Relaxed structures from a DFT study of the gas-phase abstraction Al(N(CH3)2)3 + NH2 → Al(CH3NCH2)(N(CH3)2)2 + NH3

They can include metastable forms and fragments. Learned potentials proposed many of the starting structures.

The products' complex (1 Al, 6 C, 20 H and 4 N atoms, doublet), relaxed in ωB97X-D3(BJ):
31
pbc="F F F"
Al -0.086 -0.1 0.109
C 1.062 -0.464 -2.502
H 1.056 -1.398 -3.103
H 1.166 0.377 -3.219
H 1.968 -0.478 -1.876
N -0.117 -0.337 -1.677
C -1.336 -0.289 -2.449
H -2.214 -0.147 -1.793
H -1.505 -1.217 -3.037
H -1.348 0.551 -3.174
C -1.491 1.317 2.047
H -2.039 2.183 2.436
H -1.981 -0.953 1.488
H -0.914 0.729 2.773
N -1.009 1.36 0.755
C -1.516 2.425 -0.089
H -2.619 2.385 -0.189
H -1.082 2.347 -1.096
H -1.257 3.421 0.318
C 2.145 -1.734 0.768
H 2.317 -2.305 1.705
H 1.589 -2.391 0.075
H 3.145 -1.565 0.313
N 1.425 -0.504 0.998
C 2.13 0.401 1.878
H 1.547 1.324 2.027
H 2.31 -0.046 2.878
H 3.123 0.692 1.475
N -1.432 -1.48 0.803
H -2.054 -1.841 0.087
H -0.985 -2.263 1.27

The reactants' complex (1 Al, 6 C, 20 H and 4 N atoms, doublet), relaxed in ωB97X-D3(BJ):
31
pbc="F F F"
Al -0.177 0.472 0.7
C -2.743 -0.788 0.787
H -3.098 -1.716 0.289
H -3.383 -0.646 1.684
H -2.952 0.052 0.103
N -1.337 -0.847 1.107
C -1.013 -1.934 2
H -1.543 -1.864 2.974
H 0.069 -1.948 2.219
H -1.274 -2.923 1.567
C 2.664 0.565 0.082
H 3.554 0.033 0.469
H 2.882 0.834 -0.972
H 2.542 1.49 0.664
N 1.487 -0.258 0.195
C 1.599 -1.516 -0.499
H 0.668 -2.09 -0.391
H 2.433 -2.114 -0.086
H 1.805 -1.377 -1.58
C 0.226 2.175 -1.624
H -0.454 2.68 -2.335
H 0.444 2.874 -0.805
H 1.168 1.964 -2.172
N -0.376 0.971 -1.109
C -0.736 0.026 -2.136
H -1.473 0.471 -2.831
H 0.14 -0.278 -2.745
H -1.177 -0.873 -1.684
N -0.003 1.894 1.789
H 0.602 2.695 1.706
H -0.547 1.976 2.634
